Calculated properties

optB86b-vdW run on Ge2MnTe4 in R-3m, Bi substituting for Mn, 1 in 4 finished: electronic density of states near the Fermi level (within about 0.4 eV) = 0.430 states/eV per atom, electron spin polarization in an energy window around EF = 31.95 %, M_tot per cell = 9.641 Bohr magnetons, maximum site-projected spin moment = 3.483 Bohr magnetons
optB88-vdW run on intermetallic ScCu₉In₂ in No. 12, Vac_{In}× center, 36-atom cell finished: electronic density of states near the Fermi level (within about 0.4 eV) = 0.458 states/eV per atom
PBEsol run on Ta3Sn in P4/mmm, neutral Ta vacancy (site 1 of 2), 32-atom cell finished: electronic density of states near the Fermi level (within about 0.4 eV) = 0.726 states/eV per atom
PBEsol run on intermetallic Ti₂CuAl₃ in No. 156, Pb_{Al} center (site 2 of 3), 8.33% Pb finished: electronic density of states near the Fermi level (within about 0.4 eV) = 0.750 states/eV per atom
r2SCAN run on intermetallic Mn₃Co₄Pt in No. 99, Vac_{Co}× center (next to 4 Co and 8 Mn), 32-atom cell finished: electronic density of states near the Fermi level (within about 0.4 eV) = 0.952 states/eV per atom, electron spin polarization in an energy window around EF = -11.24 %, M_tot per cell = 65.59 Bohr magnetons, maximum site-projected spin moment = 3.225 Bohr magnetons
SOGGA run on intermetallic RhCo₇ in No. 187 finished: electronic density of states near the Fermi level (within about 0.4 eV) = 1.101 states/eV per atom, electron spin polarization in an energy window around EF = -30.58 %, maximum site-projected spin moment = 1.709 Bohr magnetons
HISS run on Sc₅Ti₃N₈ (scandium titanium nitride) in No. 166 finished: electronic density of states near the Fermi level (within about 0.4 eV) = 0.202 states/eV per atom, Voigt–Reuss–Hill shear modulus = 207.4 GPa, Young's modulus (Voigt–Reuss–Hill average) = 492.9 GPa, second-order elastic constant C11 = 540.3 GPa, second-order elastic constant C12 = 126.3 GPa, second-order elastic constant C13 = 121.0 GPa
HSE06 run on ZrPt6Sn in P4/mmm finished: electronic density of states near the Fermi level (within about 0.4 eV) = 0.223 states/eV per atom